Calculated properties

At the PBEsol level, orthorhombic K₂PbI₄ (No. 74) shows a transverse speed of sound in a polycrystal of 1.312 km/s and an elastic Debye temperature of 125.8 K. At the r²SCAN+D4 level, orthorhombic carbon dioxide (No. 60) shows an energy relative to the Pa-3 structure of 13.24 meV/atom.